DFT results

r2SCAN predicts that Hf2Ni2Ir4B in I4/mmm has a mean Bader effective charge QB of Hf of 1.89 e, a mean Bader effective charge QB of Ni of -0.05 e, a mean Bader effective charge QB of Ir of -0.96 e and a mean Bader effective charge QB of B of 0.14 e. r2SCAN predicts that Ba2Pd4ZnGe3 in P-4m2 has a mean Bader effective charge QB of Ba of 1.27 e, a mean Bader effective charge QB of Pd of -0.65 e, a mean Bader effective charge QB of Zn of 0.25 e and a mean Bader effective charge QB of Ge of -0.06 e. r2SCAN gives Sr3Ga2Ge4 in C2/m a mean Bader effective charge QB of Sr of 1.34 e, a mean Bader effective charge QB of Ga of -0.38 e and a mean Bader effective charge QB of Ge of -0.82 e. r2SCAN gives LaYFe2Si2 in P4mm a mean Bader effective charge QB of La of 1.23 e, a mean Bader effective charge QB of Y of 1.50 e, a mean Bader effective charge QB of Fe of -0.17 e and a mean Bader effective charge QB of Si of -1.19 e. r2SCAN gives ZnS2O7 in P-1 a mean Bader effective charge QB of Zn of 1.54 e, a mean Bader effective charge QB of S of 4.02 e and a mean Bader effective charge QB of O of -1.37 e. r2SCAN gives Cs2AgScF6 in Fm-3m a mean Bader effective charge QB of Cs of 0.92 e, a mean Bader effective charge QB of Ag of 0.80 e, a mean Bader effective charge QB of Sc of 2.22 e and a mean Bader effective charge QB of F of -0.81 e. r2SCAN predicts that tetragonal zirconium oxysulfide has a mean Bader effective charge QB of Zr of 2.45 e, a mean Bader effective charge QB of O of -1.32 e and a mean Bader effective charge QB of S of -1.13 e. r2SCAN gives SrLa3Cu2O8 in Amm2 a mean Bader effective charge QB of Sr of 1.59 e, a mean Bader effective charge QB of La of 2.11 e, a mean Bader effective charge QB of Cu of 1.26 e and a mean Bader effective charge QB of O of -1.31 e. r2SCAN predicts that Sr3Au4 in R-3 has a mean Bader effective charge QB of Sr of 1.41 e and a mean Bader effective charge QB of Au of -1.05 e. r2SCAN predicts that ScMgPt2Ga4 in Amm2 has a mean Bader effective charge QB of Sc of 1.62 e, a mean Bader effective charge QB of Mg of 1.62 e, a mean Bader effective charge QB of Pt of -1.83 e and a mean Bader effective charge QB of Ga of 0.10 e. r2SCAN predicts that Cr2MnPt9 in P4/mmm has a mean Bader effective charge QB of Cr of 1.19 e, a mean Bader effective charge QB of Mn of 1.12 e and a mean Bader effective charge QB of Pt of -0.39 e. r2SCAN gives Na5Li3Ti2S8 in C2/c a mean Bader effective charge QB of Na of 0.86 e, a mean Bader effective charge QB of Li of 0.89 e, a mean Bader effective charge QB of Ti of 1.80 e and a mean Bader effective charge QB of S of -1.32 e. r2SCAN gives Zr2Ir3Al9 in Cmcm a mean Bader effective charge QB of Zr of 1.38 e, a mean Bader effective charge QB of Ir of -5.34 e and a mean Bader effective charge QB of Al of 1.48 e. r2SCAN gives La3PdGe3 in C2/m a mean Bader effective charge QB of La of 1.40 e, a mean Bader effective charge QB of Pd of -0.94 e and a mean Bader effective charge QB of Ge of -1.09 e. r2SCAN gives CaC2 (calcium carbide) in R-3m a mean Bader effective charge QB of Ca of 1.57 e and a mean Bader effective charge QB of C of -0.79 e. r2SCAN+U predicts that AgCu2IrCl8 in P-1 has a mean Bader effective charge QB of Ag of 0.78 e, a mean Bader effective charge QB of Cu of 0.76 e, a mean Bader effective charge QB of Ir of 1.18 e and a mean Bader effective charge QB of Cl of -0.44 e. r2SCAN gives RhRuTe4 in P2_1/c a mean Bader effective charge QB of Rh of -0.18 e, a mean Bader effective charge QB of Ru of -0.06 e and a mean Bader effective charge QB of Te of 0.06 e. r2SCAN predicts that YNiPdSi2 in I-4m2 has a mean Bader effective charge QB of Y of 1.75 e, a mean Bader effective charge QB of Ni of -0.41 e, a mean Bader effective charge QB of Pd of -1.09 e and a mean Bader effective charge QB of Si of -0.13 e. r2SCAN predicts that NbFe2Pt in P4/mmm has a mean Bader effective charge QB of Nb of 1.22 e, a mean Bader effective charge QB of Fe of 0.09 e and a mean Bader effective charge QB of Pt of -1.39 e. r2SCAN predicts that NaAmBO3 in C2/m has a mean Bader effective charge QB of Na of 0.87 e, a mean Bader effective charge QB of Am of 1.57 e, a mean Bader effective charge QB of B of 2.37 e and a mean Bader effective charge QB of O of -1.60 e. r2SCAN+rVV10 predicts that BaSrSn2Bi in Imm2 has a mean Bader effective charge QB of Ba of 1.26 e, a mean Bader effective charge QB of Sr of 1.36 e, a mean Bader effective charge QB of Sn of -0.74 e and a mean Bader effective charge QB of Bi of -1.14 e. r2SCAN gives EuPd2Ge in Pnma a mean Bader effective charge QB of Eu of 1.37 e, a mean Bader effective charge QB of Pd of -0.63 e and a mean Bader effective charge QB of Ge of -0.11 e. r2SCAN predicts that Ti13Ni2 in P-1 has a mean Bader effective charge QB of Ti of 0.32 e and a mean Bader effective charge QB of Ni of -2.09 e. r2SCAN gives YAgO in Cmce a mean Bader effective charge QB of Ag of -0.63 e, a mean Bader effective charge QB of Y of 2.08 e and a mean Bader effective charge QB of O of -1.45 e.